compound, space group, case, theory, result, experiment
BaFeGe2O6, C2/c, -, r2SCAN+U, density 5.28 g/cm3; energy relative to the most stable decomposition products 17 meV per atom, -
PdMnNa2F6, "P21/c, No. 14", -, r2SCAN+U, density 4.16 g/cm3; energy relative to the most stable decomposition products 48 meV per atom, -
FeLiO2, "P43212, No. 96", -, r2SCAN+U, density 3.42 g/cm3; energy relative to the most stable decomposition products 26 meV per atom, "FeLiO2 (cubic, Fm-3m): density = 4.368 g/cm³ (single crystal)"
ordered CaSe0.5S0.5, "R-3m, No. 166", -, r2SCAN+rVV10, density 3.27 g/cm3; energy relative to the most stable decomposition products 7 meV per atom; cohesive energy of the solid 4.96 eV per atom, -
NiFeTa4B4, "P4/mnc, No. 128", -, r²SCAN, density 13.09 g/cm3; cohesive energy of the solid 7.29 eV per atom; N(EF) 0.357 per eV per atom, -
CrLa2N3, "Immm, No. 71", -, r²SCAN, density 6.73 g/cm3; energy relative to the most stable decomposition products 40 meV per atom; cohesive energy of the solid 5.55 eV per atom; N(EF) 0.22 per eV per atom, -
Ti2MnCl6, "P-31m, No. 162", -, r2SCAN+U+rVV10, density 2.92 g/cm3; energy relative to the most stable decomposition products 1 meV per atom, -
Rb2LiMoCl6, R3, -, r²SCAN, density 3.08 g/cm3; energy relative to the most stable decomposition products 6 meV per atom; cohesive energy of the solid 3.49 eV per atom, -
K15F16, "I4/m, No. 87", nonmagnetic calculation, r2SCAN+rVV10, density 2.34 g/cm3; cohesive energy of the solid 3.75 eV per atom, -
BiCdO2I, Cmcm, -, r2SCAN+rVV10, density 7.74 g/cm3; energy relative to the most stable decomposition products 29 meV per atom; cohesive energy of the solid 3.37 eV per atom, -
Pt3Sc5C, "P63/mcm, No. 193", -, r²SCAN, density 8.65 g/cm3; energy relative to the most stable decomposition products 19 meV per atom; cohesive energy of the solid 6.04 eV per atom; N(EF) 0.57 per eV per atom, -
LiSi2BO6, "C2, No. 5", -, r²SCAN, density 2.66 g/cm3; energy relative to the most stable decomposition products 43 meV per atom; cohesive energy of the solid 6.22 eV per atom, -
V2OSe2, I4/mmm, -, r2SCAN+rVV10, density 5.06 g/cm3; energy relative to the most stable decomposition products 80 meV per atom; cohesive energy of the solid 5.12 eV per atom, -
Rb2Se, "P63mc, No. 186", -, PBE, density 3.16 g/cm3; cohesive energy of the solid 2.42 eV per atom, "Rb2Se (Fm-3m): density = 3.22 g/cm³, cohesive energy = 2.78 eV per atom (heats of formation)"
Mo2BaAs2, "I4/mmm, No. 139", -, r²SCAN, density 7.15 g/cm3; cohesive energy of the solid 4.43 eV per atom; N(EF) 0.565 per eV per atom, -
Co4Nb3Si4, "Immm, No. 71", -, PBE, density 7.20 g/cm3; energy relative to the most stable decomposition products 71 meV per atom; cohesive energy of the solid 6.04 eV per atom; N(EF) 0.56 per eV per atom, -
Zr6BSe3, "P6322, No. 182", -, PBE, density 6.48 g/cm3; energy relative to the most stable decomposition products 105 meV per atom; cohesive energy of the solid 6.03 eV per atom; N(EF) 0.82 per eV per atom, -
EuPbCl4, "P4/mmm, No. 123", -, r²SCAN, density 4.91 g/cm3; cohesive energy of the solid 3.76 eV per atom, -
CaGeO3, "R-3, No. 148", -, PBE, density 4.45 g/cm3; energy relative to the most stable decomposition products 87 meV per atom; cohesive energy of the solid 5.23 eV per atom, "CaGeO3 (perovskite, Pnma): density = 5.17 g/cm³"
Rh8Ca3B6, "Fmmm, No. 69", -, PBE, density 7.24 g/cm3; energy relative to the most stable decomposition products -4 meV per atom; cohesive energy of the solid 5.87 eV per atom; N(EF) 0.30 per eV per atom, -
MgAg2Se2, "P-42m, No. 111", -, r²SCAN, density 5.68 g/cm3; energy relative to the most stable decomposition products 114 meV per atom; cohesive energy of the solid 3.06 eV per atom, -
VO2, "Pmn21, No. 31", -, PBE+U, density 4.53 g/cm3, "VO2 (monoclinic, P21/c): density = 4.65 g/cm³ (X-ray density)"
Mn3KO6, "P21/c, No. 14", -, r2SCAN+U, density 3.55 g/cm3; energy relative to the most stable decomposition products 18 meV per atom, -
Na2O2, "P-62m, No. 189", -, r²SCAN, density 2.67 g/cm3; energy relative to the most stable decomposition products -83 meV per atom; cohesive energy of the solid 3.16 eV per atom, density = 2.6 g/cm³ (hexagonal)
Li4Si, R-3m, -, PBE, density 1.23 g/cm3; energy relative to the most stable decomposition products 11 meV per atom; cohesive energy of the solid 2.42 eV per atom; N(EF) 0.20 per eV per atom, -
Cs2SiP2, Ibam, -, PBE, density 3.44 g/cm3; cohesive energy of the solid 3.10 eV per atom, -
MnNaF3, "Pna21, No. 33", -, r2SCAN+U, density 3.55 g/cm3; energy relative to the most stable decomposition products -8 meV per atom, MnNaF3 (Pnma): density = 3.48 g/cm³
CdMgLi2As2, "P-4m2, No. 115", -, r²SCAN, density 4.15 g/cm3; energy relative to the most stable decomposition products 2 meV per atom; cohesive energy of the solid 2.69 eV per atom, -
ordered Cs0.5Li0.5F, "Fd-3m, No. 227", -, r²SCAN, density 4.18 g/cm3; energy relative to the most stable decomposition products 96 meV per atom; cohesive energy of the solid 3.93 eV per atom, -
Pb2AuCs3Ge2, "Pmmn, No. 59", -, r2SCAN+rVV10, density 5.97 g/cm3; cohesive energy of the solid 2.88 eV per atom, -
BiRbO3, "P3, No. 143", -, r²SCAN, density 6.08 g/cm3; energy relative to the most stable decomposition products 28 meV per atom; cohesive energy of the solid 3.55 eV per atom, -
Ca2AgBiS4, P21/m, -, r²SCAN, density 4.77 g/cm3; energy relative to the most stable decomposition products 19 meV per atom; cohesive energy of the solid 4.01 eV per atom, -